Compound; Space group; System; Method; Remark; Result
NbTa2Mo; F-43m, #216; at the lattice parameters of NbW2Mo; PBEsol; -; electrical resistivity at 300 K 7.7 uOhm cm
hcp Al; P63/mmc; -; PET-MAD-S 1.6 (machine-learned potential); -; total energy with respect to the face-centered cubic phase 48.13 meV per atom
CsZn4BiAs2; P4/mmm; -; PET-OMAD-S (machine-learned potential); without LO-TO splitting; highest phonon wavenumber at q = 0 (without LO–TO splitting) 222 cm⁻¹
Zn3AsClI2; Pm, #6; -; HSE06; -; calculated band-gap energy 2.09 eV
Cd2Zn2STe2Se; Pm; -; r²SCAN; -; lowest Γ-point phonon frequency excluding acoustic modes (imaginary reported as negative) 32.56 cm⁻¹
La2GaCoO6; R-3, #148; at the lattice parameters of La2InGaO6; HSE06; -; largest on-site spin moment 3.191 μ_B
Hf4CN2; I-4m2, #119; -; PBEsol; -; "C33 442.9 GPa; C44 120.5 GPa; ν (Hill average) 0.288; speed of sound (longitudinal, polycrystalline) 5.320 km/s; polycrystalline shear wave velocity 2.903 km/s; Debye temperature from elastic constants 406.7 K"
MgZr3Cu2NiAl2; Amm2, #38; -; PET-OMat-S (machine-learned potential); -; bulk modulus K 109 GPa
TaZnAl2; I4/mmm, #139; -; r²SCAN; -; "basal-plane resistivity due to electron-phonon scattering at room temperature 16.10 uOhm cm; phonon-limited electrical resistivity ρc at room temperature 17.59 uOhm cm; λe-ph 0.256; electron mean free path at room temperature 10.14 nm"
CdZn2PBr3; Pm, #6; -; r²SCAN; -; average volume per atom 27.8 Å³/atom
GaAl2NP2; Imm2, #44; P = 4.5 GPa; HSE06; -; calculated smallest valence-to-conduction band gap at the same k-point 1.336 eV
Sb2Se2Te; R3m, #160; [0001] axis strained uniaxially by -1%; PET-OMat-S+D3(BJ) (machine-learned potential); -; lowest Γ-point phonon frequency excluding acoustic modes (imaginary reported as negative) 51.30 cm⁻¹
Ba2CaCdC4O12; Pm, #6; -; RS-DDH; -; calculated band-gap energy 7.20 eV
NaBO2; I-42d, #122; -; HSE06; doubtful; mh* (harmonic average over directions) 1.582 m_e
Ir2PdSi2; P4/mbm, #127; -; HSE06; -; E_f -0.72 eV per atom
LaRhAs; P63/mmc, #194; -; rev-vdW-DF2; without LO-TO splitting; highest phonon wavenumber at q = 0 (without LO–TO splitting) 228 cm⁻¹